LDA gives V₂RhC [P6₃/mmc] a density of states within about 0.2 eV of the Fermi level of 0.802 states/eV per atom.
HSE06 predicts that the neutral barium vacancy in Ba₃Au₄ [R3̄] (28-atom simulation cell) has a density of states within about 0.4 eV of the Fermi level of 0.409 states/eV per atom.